{"formula": "HfS2", "case": "isolated sheet, under an in-plane biaxial strain of +0.75%", "xc": "DFT-HSE06", "electron affinity (EA) [eV]": 4.8}
{"formula": "MgCl2", "case": "isolated sheet, in the unit cell of MgBr2", "xc": "AM05", "electron affinity (EA) [eV]": 2.5}
{"formula": "PtPI", "case": "isolated sheet, under an in-plane biaxial strain of +1%", "xc": "DFT-PBEsol", "remark": "doubtful", "electron affinity (EA) [eV]": 3.8}
{"formula": "SnS2", "case": "isolated sheet, under an in-plane biaxial strain of +0.75%", "xc": "PW91", "electron affinity (EA) [eV]": 5.4}
{"formula": "Tl4O3", "case": "isolated sheet", "xc": "vdW-DF-cx", "electron affinity (EA) [eV]": 3.4}
{"formula": "HfSSe", "case": "isolated sheet, under an in-plane biaxial strain of +2.25%", "xc": "DFT-PBE", "remark": "doubtful", "electron affinity (EA) [eV]": 4.9}
{"formula": "Bi2SSeTe", "case": "isolated sheet", "xc": "DFT (LDA)", "remark": "doubtful", "electron affinity (EA) [eV]": 5.2}
{"formula": "In2BaTe4", "case": "isolated sheet, in the unit cell of BaBi2Te4", "xc": "DFT-PBEsol", "electron affinity (EA) [eV]": 5.1}